Computed values

- V_O complex with 2 N replacing 2 neighboring O, near the a-HfO$_2$/a-In$_2$O$_3$ interface, 1.0 Å into the a-HfO$_2$ from interface 1: DFT-HSE06 (remark: one site in one model; one charge is only metastable; involves a charge at which two N have bonded as N2 or its anion; the defect moves or rebonds away from this site; an unsure charge correction; its depth differs with its charge; this method missed its lab check) defect level (+6/+5) above E$_V$ of a-In$_2$O$_3$ 2.21 eV
- Cl-covered Si(110), neutral S atom on Si's site, 1.25 nm² cell: r2SCAN+rVV10 (remark: includes the strain of a crowded layer) average bond distance ⟨r⟩ to the surrounding host atoms for S in the second atomic plane 2.30 Å, fourth-layer mean S–host bond length 2.48 Å, mean S–host bond length in the top atomic layer, without that site's Cl 2.28 Å